DFT results

crystal	system	functional	remark	l = 0 component of the spin population in the atom's PAW augmentation sphere [electrons]	p spin population ρ_p inside the atom's PAW sphere [electrons]
a-InGaZnO₄ cooled at a rate of 270 × 10¹² K/s	O atom (neighbours Ga at 1.83 Å (which has 4 O), In at 2.15 Å (4 O), In at 2.22 Å (6 O), In at 2.31 Å (5 O); 2.43 Å from the defect) at an O vacancy (charge +1; the missing O was bonded to 2 In, 1 Ga and 1 Zn; nearest metals In at 1.9 Å, Zn at 2.3 Å, In at 2.8 Å, Ga at 3.3 Å and Ga at 3.4 Å)	HSE06 on r2SCAN geometries	a learned potential made the glass; it may ionize in a larger cell; this form is never the stable one in HSE06	0.011	0.066